DFT results

- PtCo3Al4 (Im-3m): HSE06 (remark: doubtful: it includes the strain energy of another functional's geometry) E_form -0.72 eV/atom
- Co4Pt5Cu (P4/mmm): PET-OMat-S (machine-learned potential) E_form -0.11 eV/atom